Crystal	Space group	System	Functional	Mean atomic volume [Å^3/atom]
CsAuF6	R-3, #148	-1% biaxial strain in the (10-10) plane	GGA-PBEsol	18